- monoclinic SrAlTaO5 (C2/c): hybrid DFT (HSE06) formation energy -3.05 eV per atom
- Ag2S3O10 (C2): r²SCAN+rVV10 formation energy -1.08 eV per atom
- monoclinic Ca2MnCrO6 (P21/c): r²SCAN+U formation energy -2.59 eV per atom
- AgIrF7 (C2): DFT (r2SCAN) formation energy -1.55 eV per atom